| Crystal | Symmetry | experimental value | Functional | Calculated band gap [eV] |
|---|---|---|---|---|
| VCrLi₄O₆ | No. 5 | - | HSE06 | 2.44 |
| Hf₅MgN₆ | No. 12 | - | HSE06 | 0.00 |
| Ga₈As₇N | No. 216 | - | HSE06 | 0.00 |
| ZrPu₃Li₄S₈ | No. 166 | - | HSE06 | 0.00 |
| Eu2PdH4 | Pnma | - | HSE06 | 1.66 |
| MgCr₃S₃O₂₄Se₃ | No. 1 | - | HSE06 | 1.46 |
| C6H14ClEuN10O7 | P-1 | - | HSE06 | 2.19 |
| SrNi₃C₄O₁₂ | No. 155 | - | HSE06 | 5.01 |
| ThPbBa₂O₆ | No. 14 | - | HSE06 | 3.61 |
| SnTl₂Cl₂F₄ | No. 12 | - | r2SCAN+rVV10 | 3.72 |
| RhNbMnSe₄ | No. 8 | - | HSE06 | 0.00 |
| thio-LISICON Li₄GeS₄ | - | band gap = 4.13 eV (orthorhombic) | HSE06 | 3.65 |